According to scalar-relativistic PBE0, an isolated Xe⁰–Au⁰ atom pair (lowest electronic state found, head-on collision, by centre-of-mass energy) (remark: not checked against measurements) has a minimum interatomic separation R_min in a collision at 1 eV of 2.322 Å, a minimum interatomic separation R_min in a collision at 3 eV of 2.099 Å, a minimum interatomic separation R_min in a collision at 10 eV of 1.833 Å, a minimum interatomic separation R_min in a collision at 30 eV of 1.575 Å, a minimum interatomic separation R_min in a collision at 100 eV of 1.288 Å and a minimum interatomic separation R_min in a collision at 300 eV of 1.039 Å.
According to ωB97M-V//ωB97X-D3(BJ), the gas-phase dissociative ionization e⁻ + SiH(NHtBu) → Si(NHtBu)⁺ + H + 2 e⁻ (remark: not checked against measurements) has a thermochemical reaction threshold ΔE(0 K) of 9.31 eV.